Simulation summary

- MoPd5Pt2 in Pbam: r²SCAN formation energy -0.14 eV/atom
- Ba3In2O4S2 in I4/mmm: r²SCAN formation energy -2.18 eV/atom
- Au2InLu2 in P4/mbm: r²SCAN formation energy -0.87 eV/atom
- Pt4V in I4/m: r²SCAN formation energy -0.39 eV/atom
- La4RuIn in F-43m: r²SCAN formation energy -0.43 eV/atom
- AlPt2Sc2 in C2/c: r²SCAN formation energy -1.19 eV/atom
- AgSr2Zn7 in P-4m2: r²SCAN formation energy -0.23 eV/atom
- YCuSn in P4/nmm: r²SCAN formation energy -0.63 eV/atom